First-principles data

compound  symmetry  functional  mean plasma frequency [eV]
CoSiTa  Pnma, orthorhombic  r2SCAN, from the Fermi surface  1.48
GdRu2Si  Cmcm, orthorhombic  r2SCAN, from the Fermi surface  2.95
Au3N4Ti6  R3m, rhombohedral  r2SCAN, from the Fermi surface  2.04
Ge2Zr  Fddd, orthorhombic  r2SCAN, from the Fermi surface  5.46